formula, symmetry, theory, remark, theoretical band gap [eV]
orthorhombic RuSc₃Si₃, "Pnma, #62", DFT-r2SCAN, -, 0.00
triclinic SnCdGeAsP, "P1, #1", DFT-HSE06, without spin-orbit coupling, 0.06